Computed values

MoON in Pmn21 by r²SCAN => spin polarisation of the current, negative for the minority spin 0.00 %, lowest plasma frequency of any direction 1.90 eV, highest plasma frequency of any direction 4.20 eV, resistivity times mean free path 16.9 10⁻¹⁶ Ω m², resistivity times mean free path, along the best axis 10.1 10⁻¹⁶ Ω m², resistivity times mean free path, along the worst axis 48.3 10⁻¹⁶ Ω m²
LiCu2Sb in I4/mmm by r²SCAN => spin polarisation of the current, negative for the minority spin 0.00 %, lowest plasma frequency of any direction 3.33 eV, highest plasma frequency of any direction 3.67 eV, resistivity times mean free path 34.1 10⁻¹⁶ Ω m², resistivity times mean free path, along the best axis 29.2 10⁻¹⁶ Ω m², resistivity times mean free path, along the worst axis 37.2 10⁻¹⁶ Ω m²
IrBe2 in Cmcm by r2SCAN+rVV10 => spin polarisation of the current, negative for the minority spin 0.00 %, root-mean-square Fermi velocity 8.46 10⁵ m/s, lowest plasma frequency of any direction 4.57 eV, resistivity times mean free path 12.5 10⁻¹⁶ Ω m², resistivity times mean free path, along the best axis 7.5 10⁻¹⁶ Ω m², resistivity times mean free path, along the worst axis 19.4 10⁻¹⁶ Ω m²
MgCuSi in P63/mmc by r²SCAN => spin polarisation of the current, negative for the minority spin 0.00 %, lowest plasma frequency of any direction 6.12 eV, highest plasma frequency of any direction 9.63 eV, resistivity times mean free path 9.7 10⁻¹⁶ Ω m², resistivity times mean free path, along the best axis 6.5 10⁻¹⁶ Ω m², resistivity times mean free path, along the worst axis 13.0 10⁻¹⁶ Ω m²
AcMgSb2 in Pbcm by r²SCAN => spin polarisation of the current, negative for the minority spin 0.00 %, lowest plasma frequency of any direction 0.80 eV, highest plasma frequency in r2SCAN 4.92 eV, resistivity times mean free path 53.3 10⁻¹⁶ Ω m², resistivity times mean free path, along the best axis 21.5 10⁻¹⁶ Ω m², resistivity times mean free path, along the worst axis 304.1 10⁻¹⁶ Ω m²
MgReC2 in P63/mmc by r²SCAN => spin polarisation of the current, negative for the minority spin 0.00 %, lowest plasma frequency of any direction 3.63 eV, highest plasma frequency of any direction 4.27 eV, resistivity times mean free path 11.3 10⁻¹⁶ Ω m², resistivity times mean free path, along the best axis 10.1 10⁻¹⁶ Ω m², resistivity times mean free path, along the worst axis 14.6 10⁻¹⁶ Ω m²
InTe3 in Cmcm by r2SCAN+rVV10 => spin polarisation of the current, negative for the minority spin 0.00 %, root-mean-square Fermi velocity 11.08 10⁵ m/s, lowest plasma frequency of any direction 1.82 eV, resistivity times mean free path 18.6 10⁻¹⁶ Ω m², resistivity times mean free path, along the best axis 13.1 10⁻¹⁶ Ω m², resistivity times mean free path, along the worst axis 85.0 10⁻¹⁶ Ω m²
YScH in P63/mmc by r²SCAN => spin polarisation of the current, negative for the minority spin 14 %, lowest plasma frequency of any direction 2.11 eV, highest plasma frequency of any direction 3.00 eV, resistivity times mean free path 19.2 10⁻¹⁶ Ω m², resistivity times mean free path, along the best axis 16.0 10⁻¹⁶ Ω m², resistivity times mean free path, along the worst axis 31.5 10⁻¹⁶ Ω m²
Ca2GeN2 in P42/mbc by r²SCAN => spin polarisation of the current, negative for the minority spin 0.00 %, lowest plasma frequency of any direction 0.27 eV, highest plasma frequency of any direction 1.28 eV, resistivity times mean free path 239.3 10⁻¹⁶ Ω m², resistivity times mean free path, along the best axis 92.0 10⁻¹⁶ Ω m², root-mean-square Fermi velocity 2.55 10⁵ m/s
K3SrHf2W2O12 in P-4m2 by r2SCAN+rVV10 => spin polarisation of the current, negative for the minority spin 0.00 %, root-mean-square Fermi velocity 4.51 10⁵ m/s, lowest plasma frequency of any direction 2.71 eV, resistivity times mean free path 30.1 10⁻¹⁶ Ω m², resistivity times mean free path, along the best axis 30.0 10⁻¹⁶ Ω m², resistivity times mean free path, along the worst axis 30.2 10⁻¹⁶ Ω m²
Sn2SbAs3 in I4/mmm by r2SCAN+rVV10 => spin polarisation of the current, negative for the minority spin 0.00 %, root-mean-square Fermi velocity 13.33 10⁵ m/s, lowest plasma frequency of any direction 8.52 eV, resistivity times mean free path 9.3 10⁻¹⁶ Ω m², resistivity times mean free path, along the best axis 9.1 10⁻¹⁶ Ω m², resistivity times mean free path, along the worst axis 9.6 10⁻¹⁶ Ω m²
Cu2BN in P-3m1 by r²SCAN => spin polarisation of the current, negative for the minority spin 0.00 %, lowest plasma frequency of any direction 0.03 eV, highest plasma frequency of any direction 6.61 eV, resistivity times mean free path 15.5 10⁻¹⁶ Ω m², resistivity times mean free path, along the best axis 10.3 10⁻¹⁶ Ω m², root-mean-square Fermi velocity 8.94 10⁵ m/s
InSn2Se4 in R-3m by r²SCAN => spin polarisation of the current, negative for the minority spin 0.00 %, lowest plasma frequency of any direction 2.70 eV, highest plasma frequency of any direction 3.30 eV, resistivity times mean free path 28.1 10⁻¹⁶ Ω m², resistivity times mean free path, along the best axis 25.3 10⁻¹⁶ Ω m², resistivity times mean free path, along the worst axis 36.3 10⁻¹⁶ Ω m²
GaGe2 in I41/amd by r²SCAN => spin polarisation of the current, negative for the minority spin 0.00 %, lowest plasma frequency of any direction 3.59 eV, highest plasma frequency of any direction 5.12 eV, resistivity times mean free path 19.1 10⁻¹⁶ Ω m², resistivity times mean free path, along the best axis 15.5 10⁻¹⁶ Ω m², resistivity times mean free path, along the worst axis 35.6 10⁻¹⁶ Ω m²
Zr2GaN in P63/mmc by r²SCAN => spin polarisation of the current, negative for the minority spin 0.00 %, lowest plasma frequency of any direction 3.42 eV, highest plasma frequency of any direction 4.16 eV, resistivity times mean free path 18.0 10⁻¹⁶ Ω m², resistivity times mean free path, along the best axis 17.2 10⁻¹⁶ Ω m², resistivity times mean free path, along the worst axis 19.9 10⁻¹⁶ Ω m²
MgHg3 in Pm-3m by r²SCAN => spin polarisation of the current, negative for the minority spin 0.00 %, lowest plasma frequency of any direction 8.08 eV, highest plasma frequency of any direction 8.08 eV, resistivity times mean free path 10.1 10⁻¹⁶ Ω m², resistivity times mean free path, along the best axis 10.1 10⁻¹⁶ Ω m², resistivity times mean free path, along the worst axis 10.1 10⁻¹⁶ Ω m²
LiGe in Cmcm by r²SCAN => spin polarisation of the current, negative for the minority spin 0.00 %, lowest plasma frequency of any direction 3.57 eV, highest plasma frequency of any direction 9.36 eV, resistivity times mean free path 14.5 10⁻¹⁶ Ω m², resistivity times mean free path, along the best axis 7.5 10⁻¹⁶ Ω m², resistivity times mean free path, along the worst axis 30.9 10⁻¹⁶ Ω m²
NaBa2SrTi2Ta2O12 in R-3m by r²SCAN => spin polarisation of the current, negative for the minority spin 0.00 %, lowest plasma frequency of any direction 0.38 eV, highest plasma frequency of any direction 2.12 eV, resistivity times mean free path 59.5 10⁻¹⁶ Ω m², resistivity times mean free path, along the best axis 40.4 10⁻¹⁶ Ω m², root-mean-square Fermi velocity 3.62 10⁵ m/s
Hf2Ge3 in Pmmn by r2SCAN+rVV10 => spin polarisation of the current, negative for the minority spin 0.00 %, root-mean-square Fermi velocity 6.35 10⁵ m/s, lowest plasma frequency of any direction 2.84 eV, resistivity times mean free path 20.0 10⁻¹⁶ Ω m², resistivity times mean free path, along the best axis 16.1 10⁻¹⁶ Ω m², resistivity times mean free path, along the worst axis 37.4 10⁻¹⁶ Ω m²
Zn3In in P63/mmc by r2SCAN+rVV10 => spin polarisation of the current, negative for the minority spin 0.00 %, root-mean-square Fermi velocity 13.86 10⁵ m/s, lowest plasma frequency of any direction 9.42 eV, resistivity times mean free path 7.7 10⁻¹⁶ Ω m², resistivity times mean free path, along the best axis 7.3 10⁻¹⁶ Ω m², resistivity times mean free path, along the worst axis 7.9 10⁻¹⁶ Ω m²
V2SnC MAX phase in P63/mmc by r²SCAN => spin polarisation of the current, negative for the minority spin 0.00 %, lowest plasma frequency of any direction 3.67 eV, highest plasma frequency of any direction 5.04 eV, resistivity times mean free path 11.1 10⁻¹⁶ Ω m², resistivity times mean free path, along the best axis 9.1 10⁻¹⁶ Ω m², resistivity times mean free path, along the worst axis 20.2 10⁻¹⁶ Ω m²
HgGeTe in P3m1 by r2SCAN+rVV10 => spin polarisation of the current, negative for the minority spin 0.00 %, root-mean-square Fermi velocity 7.93 10⁵ m/s, lowest plasma frequency of any direction 3.43 eV, resistivity times mean free path 31.4 10⁻¹⁶ Ω m², resistivity times mean free path, along the best axis 28.1 10⁻¹⁶ Ω m², resistivity times mean free path, along the worst axis 33.3 10⁻¹⁶ Ω m²
CsTa2RuTe3 in P21/m by r²SCAN => spin polarisation of the current, negative for the minority spin 0.00 %, lowest plasma frequency of any direction 0.21 eV, highest plasma frequency in r2SCAN 2.46 eV, resistivity times mean free path 84.6 10⁻¹⁶ Ω m², resistivity times mean free path, along the best axis 29.5 10⁻¹⁶ Ω m², root-mean-square Fermi velocity 3.24 10⁵ m/s
Ba2YGa in Cmcm by r²SCAN => spin polarisation of the current, negative for the minority spin 0.00 %, lowest plasma frequency of any direction 0.45 eV, highest plasma frequency of any direction 1.80 eV, resistivity times mean free path 77.7 10⁻¹⁶ Ω m², resistivity times mean free path, along the best axis 53.2 10⁻¹⁶ Ω m², resistivity times mean free path, along the worst axis 624.0 10⁻¹⁶ Ω m²
TiTaC2 in P4/mmm by r²SCAN => spin polarisation of the current, negative for the minority spin 0.00 %, lowest plasma frequency of any direction 6.30 eV, highest plasma frequency of any direction 6.39 eV, resistivity times mean free path 9.6 10⁻¹⁶ Ω m², resistivity times mean free path, along the best axis 9.4 10⁻¹⁶ Ω m², resistivity times mean free path, along the worst axis 9.6 10⁻¹⁶ Ω m²
LuTe2 in P-3m1 by r²SCAN => spin polarisation of the current, negative for the minority spin 0.00 %, lowest plasma frequency of any direction 3.48 eV, highest plasma frequency of any direction 4.29 eV, resistivity times mean free path 17.1 10⁻¹⁶ Ω m², resistivity times mean free path, along the best axis 15.3 10⁻¹⁶ Ω m², resistivity times mean free path, along the worst axis 22.3 10⁻¹⁶ Ω m²
NbO2 in I4/mmm by r2SCAN+rVV10 => spin polarisation of the current, negative for the minority spin 0.00 %, root-mean-square Fermi velocity 1.67 10⁵ m/s, lowest plasma frequency of any direction 1.21 eV, resistivity times mean free path 37.5 10⁻¹⁶ Ω m², resistivity times mean free path, along the best axis 21.8 10⁻¹⁶ Ω m², resistivity times mean free path, along the worst axis 58.4 10⁻¹⁶ Ω m²
MgTi3N in Pm-3m by r²SCAN => spin polarisation of the current, negative for the minority spin 0.00 %, lowest plasma frequency of any direction 3.25 eV, highest plasma frequency of any direction 3.25 eV, resistivity times mean free path 14.9 10⁻¹⁶ Ω m², resistivity times mean free path, along the best axis 14.9 10⁻¹⁶ Ω m², resistivity times mean free path, along the worst axis 14.9 10⁻¹⁶ Ω m²
Ta2In2CS2 in R-3m by r²SCAN => spin polarisation of the current, negative for the minority spin 0.00 %, lowest plasma frequency of any direction 2.69 eV, highest plasma frequency of any direction 6.54 eV, resistivity times mean free path 15.3 10⁻¹⁶ Ω m², resistivity times mean free path, along the best axis 11.5 10⁻¹⁶ Ω m², resistivity times mean free path, along the worst axis 46.7 10⁻¹⁶ Ω m²
eta-AuSn4 in Ccce by r²SCAN => spin polarisation of the current, negative for the minority spin 0.00 %, lowest plasma frequency of any direction 5.37 eV, highest plasma frequency of any direction 5.66 eV, resistivity times mean free path 14.6 10⁻¹⁶ Ω m², resistivity times mean free path, along the best axis 13.2 10⁻¹⁶ Ω m², resistivity times mean free path, along the worst axis 15.6 10⁻¹⁶ Ω m²
Sr3Ge2N2 in P21/m by r2SCAN+rVV10 => spin polarisation of the current, negative for the minority spin 0.00 %, root-mean-square Fermi velocity 5.46 10⁵ m/s, lowest plasma frequency of any direction 0.51 eV, resistivity times mean free path 50.4 10⁻¹⁶ Ω m², resistivity times mean free path, along the best axis 17.5 10⁻¹⁶ Ω m², highest plasma frequency 3.91 eV
Cu6Sn5 in C2/c by r²SCAN => spin polarisation of the current, negative for the minority spin 0.00 %, lowest plasma frequency of any direction 5.50 eV, highest plasma frequency of any direction 6.12 eV, resistivity times mean free path 13.3 10⁻¹⁶ Ω m², resistivity times mean free path, along the best axis 12.1 10⁻¹⁶ Ω m², resistivity times mean free path, along the worst axis 14.0 10⁻¹⁶ Ω m²